{"formula": "SiHCl/CoSi(100) with mixed Co/Si termination", "xc": "rev-vdW-DF2", "shortest Si–Co bond length between adsorbate and surface [Å]": 2.28, "nearest-neighbor distance from adsorbate Si to surface Si [Å]": 2.60, "shortest Cl–Co bond length between adsorbate and surface [Å]": 2.44, "adsorbate Si–H bond length [Å]": 1.50, "adsorbate Si–Cl bond length [Å]": 2.24}
{"formula": "SiF2 adsorbed on the clean Co(0001) surface", "case": "adsorbed without dissociation, 1.19/nm²", "xc": "r²SCAN+rVV10", "remark": "a lower site may have been missed", "shortest bond from adsorbate Si to surface Co [Å]": 2.25, "largest-magnitude change in Si-F bond length on adsorption (signed) [Å]": -0.003}
{"formula": "SiCl2 on the Si-terminated (111) surface of CoSi2", "xc": "rev-vdW-DF2", "shortest Si–Co bond length between adsorbate and surface [Å]": 2.21, "nearest-neighbor distance from adsorbate Si to surface Si [Å]": 2.38, "adsorbate Cl–Si bond length [Å]": 2.08}